{"compound": "clean β-Ga2O3(010) slab", "system": "N atom (bonded to O of the surface) of reacted NF3 (split into NO (with O from the slab, with no bond to the surface) and 3 × F (on Ga)), at a coverage of 0.73/nm²", "method": "r2SCAN+rVV10", "remark": "the surface is metastable, as it has a lower form; other products may be lower", "N–O(surf) bond length [Å]": 1.12, "z coordinate relative to the highest non-hydrogen atom of the slab without adsorbate [Å]": 1.3}
{"compound": "CH3 adsorbed on Mo(321) already carrying 2.7 CH2CHCH2 adsorbates per square nanometre", "system": "periodic surface cell of 1.11 square nanometres", "method": "optB88-vdW//rev-vdW-DF2", "remark": "the same calculation in rev-vdW-DF2 missed its lab check on clean surfaces", "E_ad (negative = bound) [eV]": -2.39, "coverage-induced change in adsorption energy from the clean surface (positive if weaker) [eV]": 0.37}
{"compound": "Co(CH3CH(CH3)NC(CH2)NCH(CH3)CH3)* on Co/Si-terminated CoSi2(110)", "method": "r2SCAN+rVV10//rev-vdW-DF2", "remark": "the same calculation in rev-vdW-DF2 missed its lab check", "E_form using solid Co and CH4, NH3 and H2 gases as references [eV]": 5.85}
{"compound": "α-quartz SiO2", "space_group": "P3221", "system": "C on O's site next to interstitial K, charge +1, spin 1, about C1 symmetry, nucleus: Si with 3 O at 1.59 to 1.63 Å and 1 C at 1.82 Å, 1.82 Å from the atom with the most spin", "method": "DD-PBE0 on HSE06 geometries", "remark": "the isotropic part lacks core polarization", "isotropic HFCC of ²⁹Si [MHz]": 34.5, "A_dip(²⁹Si) (A∥ = A_iso + 2A_dip) [MHz]": 1.71}
{"compound": "Si2N2O", "space_group": "No. 36", "system": "P replacing Si (P_Si), total spin moment of 1 μB in the -2 charge state and 0 μB in the -3 charge state, with a metastable structure in the -2 charge state", "method": "r²SCAN", "remark": "it has rearranged away from the named sites; one charge is never the lowest (negative U); such barriers missed their lab check, and real ones can be far lower", "classical activation energy for electron capture at charge -2, from the CC diagram [eV]": 0.05, "Marcus barrier height for electron trapping at the defect with charge -2 [eV]": 0.05}
{"compound": "wurtzite AlN(0001) slab between two MoSi2(110) contacts held at equal potential", "system": "8 cation planes thick, tetragonal MoSi2 strained to fit the film, abrupt single-domain model, polarized from bottom to top, with one N vacancy in the outermost layer at the bottom interface, one per 75 Å², neutral cell", "method": "PBEsol with a finer k-mesh on r2SCAN+rVV10 geometries", "remark": "not checked against measurements; an electrode reconstructed", "VFE (uncorrected, relative to N2 at 0 K) [eV]": 3.23}
{"compound": "a-HfO2, initially bare, after adding HF at 10.0 nm⁻²", "system": "recoil ejection of HF from the surface, 1.19 nm² cell, 0 K, initial velocity along the outward normal given to the whole HF unit, which is anchored by 1 F-Hf bond and whose F sits 1.84 Å below the top atom", "method": "r²SCAN", "remark": "a learned potential made the glass; on a coarse k-mesh that may miss the band edges", "computed VBM–CBM gap of the slab before the recoil kick [eV]": 4.38}
{"compound": "ZnEt2 adsorbed on bare amorphous Al2O3", "system": "molecular adsorbate, areal density 0.90 nm⁻²", "method": "r2SCAN+rVV10", "remark": "one small patch, and a learned potential made the glass; at best metastable, as a reacted form is lower in r2SCAN+rVV10; a bond of the surface opens", "slab deformation energy [eV]": 0.90, "distortion energy of the adsorbate, E_dist,ads [eV]": 1.41, "ΔE_int of the deformed adsorbate and slab [eV]": -3.78, "non-local van der Waals contribution to the adsorption energy [eV]": -0.43}
{"compound": "Cl-capped Ge(100)-(2×1) dimer surface, one Cl per dimer atom, after F substitution of 3.1 Cl per square nanometre", "system": "removal of one surface atom as GeF(g), in-plane supercell area: 1.28 nm2", "method": "r2SCAN+rVV10", "remark": "not checked against measurements; an upper bound", "removal energy at the easiest site found, with any ligands taken from the surface [eV]": 4.46}
{"compound": "zinc-blende InP", "space_group": "F-43m", "system": "Mg on In's site next to P on In's site, charge 0, spin 1/2, about C1 symmetry, nucleus: Mg with 4 P at 2.50 to 2.64 Å, part of the defect, 4.78 Å from the atom with the most spin", "method": "PBEsol on HSE06 geometries", "remark": "the isotropic part lacks core polarization", "²⁵Mg Fermi contact term a_iso [MHz]": 0.27, "anisotropic ²⁵Mg hyperfine coupling constant b (A∥ = a + 2b) [MHz]": -0.02}
{"compound": "near-interface C dangling bond (3 × Si back bonds) with OH added, SiO2 on polar 4H-SiC faces", "system": "distance from interface 2 0.9 Å, within 4H-SiC, (000-1) C-face in contact with SiO2", "method": "HISS", "remark": "one site in one model; the site was built around H, so may be tight; a lower structure may be missing; its depth differs with its charge; not checked against measurements", "passivation reaction energy (negative if exothermic) exchanging atoms with O2 molecules and H2 molecules (Fermi level at mid-gap of 4H-SiC) [eV]": -2.44, "passivation energy ΔE_pass with H2O as precursor and 1/2 H2 as by-product (negative = exothermic), E_F at midgap of 4H-SiC [eV]": 0.32}
{"compound": "Ru(cymene)(chd) adsorbed on Ru(0001) precovered with 5.7 CO per nm²", "system": "1.59 nm² cell, chd: 1,3-cyclohexadiene, cymene: p-cymene", "method": "r2SCAN+rVV10//rev-vdW-DF2", "remark": "the same calculation in rev-vdW-DF2 missed its lab check on clean surfaces", "E_ad (negative = bound) [eV]": -2.56, "coverage-induced change in adsorption energy from the clean surface (positive if weaker) [eV]": -0.22}
{"compound": "reaction SiN(CH3)2* → N(CH3)2* + Si* on Ru/Si-terminated CsCl-type RuSi(110) precovered with 14.4 Si per nm²", "system": "periodic surface cell of 0.97 square nanometres", "method": "r2SCAN+rVV10//rev-vdW-DF2", "remark": "the same calculation in rev-vdW-DF2 missed its lab check on clean surfaces' barriers; the surface itself rearranges", "barrier height from the adsorbed reactant to the transition state [eV]": 0.97, "difference in gas-referenced transition-state energy between the covered and clean surfaces (covered − clean) [eV]": 0.32}
{"compound": "amorphous oxide of In and Zn in the atomic ratio 1:5", "system": "O atom (bonded to 1 In and 3 Zn; 3.01 Å from the defect) at an O vacancy holding two H (charge +2; as one H on metal and a hydroxyl; the missing O was bonded to 4 Zn; nearest metals Zn at 1.9 Å, Zn at 2.0 Å, Zn at 2.2 Å, Zn at 2.4 Å and Zn at 2.7 Å)", "method": "HSE06 on r2SCAN geometries", "remark": "such values missed their lab check; a learned potential made the glass", "¹⁷O quadrupole coupling C_Q (eQV_zz/h) [MHz]": 1.12}
{"compound": "Ti substituting for W at the coincidence interface of tetragonal WSi2(110) with Ti-terminated TiN(111)", "system": "solute coverage 1 atom per 0.71 nm², 4:9 coincidence cell, 0.2° rotation, TiN strained 1.2% and 0.4%", "method": "r²SCAN", "remark": "this method missed its lab check; an idealized interface, with no sites tried inside the TiN; the conductor would break within itself first", "ΔW_sep per solute atom (Rice-Wang), solute on the TiN fracture surface, negative for embrittlement [eV]": 2.09, "solute-induced change in the work of separation per unit area, with the solute left on the TiN fracture surface [J/m2]": 0.47}
{"compound": "interstitial H in amorphous In-Ga-Mg oxide (In:Ga:Mg = 1:1:1)", "system": "mean over sites", "method": "HSE06 (relaxed in HSE06)", "remark": "a learned potential made the glass; not checked against measurements; in r2SCAN it would probably ionise first at some sites", "lowest single-jump barrier, M–H → M′–H, charge -1 [eV]": 0.87}